Crystal & Space group & System & Method & Remark & Result \\
\hline
zincblende gallium monoarsenide & F$\bar{4}$3m & C at the Ga position (CGa), 1×10²⁰ cm⁻³ of defects in the -1 charge state, neglecting phonon-carrier scattering & r2SCAN + T-matrix and Boltzmann transport & this method missed its lab check on dopants that give free carriers; the defect's scattering is probably a little low & drop in κ$_{lat}$ at room temperature 49 %; defect-induced thermal resistivity at room temperature 23 m K/kW \\
dried a-SiO$_2$ with strained, exposed Si sites and 1.4 free OH/nm² & - & Ge2H6 adsorbed, surface cell area 1.45 nm², p = 10 Pa & transition-state theory on ωB97M-V//r2SCAN+rVV10 & not checked against measurements; one patch of a glass that a learned potential made; the slab has a lower form & log10 θ$_{eq}$ of the intact molecule at 250 °C, neglecting reactions -7.1 \\
amorphous Al$_2$O$_3$ surface at a coverage of 7.2 F atoms per nm² & - & C atom (bonded to 3 H and O) of intact adsorbed MeOH, coverage = 0.90/nm2 & PBEsol ΔSCF on r2SCAN+rVV10 geometries & not checked against measurements; one small patch, and a learned potential made the glass; the surface is metastable, as it has a lower form & C 1s binding energy shift relative to C bonded to 3 H and O in gas-phase methanol 1.06 eV \\
gas-phase dissociative ionization e⁻ + Ag(CNMe) → Ag + CNMe⁺ + 2 e⁻ & - & CNMe: methyl isocyanide & ωB97M-V//ωB97X-D3(BJ) & not checked against measurements & 0 K thermochemical threshold energy 11.68 eV \\
fluorinated m-ZrO$_2$($\bar{1}$11), F areal density 18.0 × 10¹⁴ cm⁻² & - & reaction Zr(hfac)* + 3 F* → Zr vacancy + ZrF3(hfac)(g) at a top Zr atom (originally bonded to already come out onto the surface, 6.4 Å from its site, and has 6 F), restructured surface, 1.33 nm² supercell & HSE06-D3(BJ)//r2SCAN+rVV10 & not checked against measurements; the surface has many rebuilt forms, and lower ones may exist; the surface is metastable, as it has a lower form & desorption energy of the volatile etch product 2.74 eV \\
amorphous indium gallium zinc oxide with an atomic ratio of In:Ga:Zn = 2:1:3 & - & O atom (bonded to 1 In, 1 Ga and 2 Zn; 3.80 Å from the defect) at interstitial H (charge -1; as a hydroxyl; nearest metals Zn at 2.4 Å, Zn at 2.5 Å, In at 2.6 Å, In at 2.6 Å and In at 2.7 Å) & HSE06 on r2SCAN geometries & such values missed their lab check; a learned potential made the glass; metals trap two of the electrons, and in HSE06 such forms are almost never as stable as charge +1; includes a lasting rearrangement of the glass; the sign means little, as η is near 1 & NQCC C_Q for ¹⁷O 2.09 MHz \\
zinc-blende InP & F-43m & Cd on In's site next to O on P's site, charge 0, C3v symmetry, local vibrational mode: the 2nd highest of 2, in a phonon gap & PBEsol at r2SCAN's lattice & its lab check passed, but had no case like this; the structure may be metastable in r2SCAN & harmonic frequency calculated in the 64-atom host supercell with one k-point 215 cm^-1 \\
gas-phase negative ion formation via e⁻ + MoO$_2$FCl → MoOFCl⁻ + O & - & - & CCSD(T)//ωB97X-D3(BJ) & not checked against measurements; some of this molecule's thresholds have a large triples correction & 0 K thermochemical threshold energy 4.34 eV \\
one N atom replacing one O atom in a-InGaZnO$_4$ at a reduced density of 4.75 g/cm³ & - & O site originally coordinated by Ga (1.86 Å) and three Zn (1.96, 2.00 and 2.07 Å) & r2SCAN & a learned potential made the glass; not checked against measurements, and a related check on crystals missed; a single hole may be bound too weakly; one site in one model & (0/-) level's depth below the conduction band minimum 0.63 eV; (0/-) level relative to the valence band maximum 0.45 eV \\
one sulfur atom incorporated on the silicon sublattice in the outermost plane of the silicon-terminated (10$\bar{1}$2) face of TaSi$_2$ & - & optimized geometry has S off its nominal site & rev-vdW-DF2 & this method missed its lab check on pure metals & E$_f$(S_Si) referenced to H$_2$S(g) − H$_2$(g) and solid Si -0.93 eV; segregation energy E$_{seg}$ with respect to the same type of site at a depth of 4.2 Å (negative if this site is favoured) -1.43 eV \\
glassy Ga$_2$O$_3$ & - & O atom (bonded to 3 Ga at 1.83 to 1.90 Å) (the higher in coupling of 2 such), pristine, quenched model 4 & r2SCAN with semicore states & such values missed their lab check; a learned potential made the glass & NQCC C_Q for ¹⁷O 5.27 MHz \\
the reaction Ru(CH3C(O)CHC(CH2)O)(acac)(CO)2* → Ru(acac)(CO)2* + CH3C(O)CHC(CH2)O* on Ru(0001) & - & acac: acetylacetonate & RPBE//rev-vdW-DF2 & no saddle, as the path falls straight to the products & top of the proposed energy profile, referenced to the adsorbed reactant 0.61 eV \\
wurtzite GaN containing 8.33 at.% lutetium relative to total cations & - & (0001) film, -3% biaxial strain, one Ga$_{44}$Lu$_4$N$_{48}$ SQS, single-domain & r2SCAN+rVV10 & not checked against measurements & piezoelectric modulus e$_{33}$ 0.50 C/m²; piezoelectric modulus e$_{31}$ -0.68 C/m²; piezoelectric modulus e$_{15}$ -0.48 C/m²; effective piezoelectric stress coefficient e$_{31}$,f of a clamped film -0.83 C/m² \\
La(C$_5$H$_5$)$_3$(s) & - & molecules joined by long bonds, space group P21/c, 8 formula units per primitive cell, hypothetical packing copied from the Ho analogue & rev-vdW-DF2 & - & average La–C bond length 2.853 Å; min. intermol. C-H dist. 2.52 Å; closest intermolecular C···C contact 3.29 Å; closest intermolecular H···H contact 2.17 Å; min. intermol. La-C dist. 2.94 Å \\
gas-phase ion-pair dissociation e⁻ + GeBrI$_3$ → GeBrI$_2$⁺ + I⁻ + e⁻ & - & - & B2GP-PLYP-D3(BJ)//ωB97X-D3(BJ) & not checked against measurements & 0 K thermochemical threshold energy 7.14 eV \\
Nb on Al's site in a stack of amorphous Al$_2$O$_3$ between Mo(110) electrodes & - & site 2.4 Å from the electrode's outer plane (interface 1), 4 O neighbours, 8.9×10¹³ /cm² & PBEsol & one site in one model; includes another atom's leaving its site; includes a wider rearrangement of the stack; not checked against measurements & formation energy at the electrode's Fermi level (against bcc Nb and fcc Al) 0.79 eV \\
the aqueous cleavage of the Si-H bond of Si(GeH3)(SiH3)2-H (a cluster model of SiGe) by OH⁻ & - & 3 further explicit waters, etchant at 1 mol/L, associative path & ωB97M-V/SMD//B3LYP-D4 & this method missed its lab check & Gibbs free energy of activation ΔG‡ at 25 °C for the greatest climb from the reactants or any previously reached minimum 77.6 kJ mol⁻¹; log10 of the Eyring rate constant per bond (s⁻¹) at 25 °C and 1 M etchant -0.8; log10 k$_{Eyring}$ (second order, per bond, k in L mol⁻¹ s⁻¹, dilute limit, 25 °C) -0.8 \\
gaseous Ir(acac)(cod) & - & acac: acetylacetonato, cod: 1,5-cyclooctadiene & ωB97M-V//PBE0-D3(BJ) & - & ground-state 2S+1 1 \\
amorphous indium gallium zinc oxide with an atomic ratio of In:Ga:Zn = 1:3:2 & - & In atom (bonded to 5 O; 3.80 Å from the defect) at interstitial H (charge -1; as H on metal; nearest metals Ga at 1.6 Å, Zn at 2.0 Å, Ga at 2.6 Å, Ga at 2.9 Å and Ga at 3.0 Å) & HSE06 on r2SCAN geometries & such values missed their lab check, which had only other elements; a learned potential made the glass; usually not the lowest form at this charge & C_Q (e²qQ/h) of ¹¹⁵In 408 MHz \\
GaN(10$\bar{1}$0) surface with every topmost Ga capped by one NH$_2$ and every topmost N by one H & - & C atom (in C6H6N; bonded to N and 2 C) of the adsorbed product of the step NH2* + aniline → NHPh* + NH3, coverage = 1.01/nm2 & PBEsol ΔSCF on r2SCAN+rVV10 geometries & not checked against measurements; the product may have lower forms & ΔE$_B$(C 1s) relative to C bound to N and 2 C in aniline(g) -1.85 eV \\
reaction H2O* + O* → 2 OH* on Mo(110) precovered with 10.7 O per nm² & - & surface cell area 1.12 nm² & RPBE//rev-vdW-DF2 & not checked against measurements; the layer rearranges into a lower form than its reference; the layer has a lower arrangement that the search missed & ΔE of reaction with adsorbates at infinite separation -0.25 eV \\
amorphous indium zinc oxide with an atomic In:Zn ratio of 5:1 & - & In atom (neighbours O at 1.97, 2.00, 2.03 and 2.22 Å; nearest metal In at 3.00 Å; 2.42 Å from the defect) at an O vacancy (charge +2; the missing O was bonded to 1 In and 2 Zn; nearest metals In at 2.4 Å, Zn at 2.4 Å, Zn at 2.7 Å, In at 3.6 Å and In at 3.7 Å) & HSE06 on r2SCAN geometries & such values missed their lab check, which had only other elements; a learned potential made the glass & C_Q (e²qQ/h) of ¹¹⁵In 528 MHz; asymmetry parameter η of the electric field gradient tensor 0.71 \\
pair of neutral Cu and Ag atoms in vacuum & - & lowest-energy electronic solution found, head-on encounter, energy as E$_{CM}$ & scalar-relativistic PBE0 & not checked against measurements & minimum internuclear distance at a collision energy of 1 eV 1.849 Å; minimum internuclear distance at a collision energy of 3 eV 1.745 Å; minimum internuclear distance at a collision energy of 10 eV 1.561 Å; minimum internuclear distance at a collision energy of 30 eV 1.345 Å; minimum internuclear distance at a collision energy of 100 eV 1.083 Å; minimum internuclear distance at a collision energy of 300 eV 0.841 Å \\
hydrolysis of the Si–C bond in Si(OH)$_2$F-CH$_2$SiH$_3$ (a cluster model of SiC or SiCO) by water in aqueous solution & - & associative pathway in pure water, 3 extra explicit H2O & DLPNO-CCSD(T)/CBS//B3LYP-D4 plus ωB97M-V/SMD solvation & this method missed its lab check; in ωB97M-V/SMD it lies below a neighboring minimum, so is no barrier from that side & ΔG‡(TS1) relative to separated reactants (Si–O formation + 3 H transfers, 25 °C) 92.9 kJ mol⁻¹ \\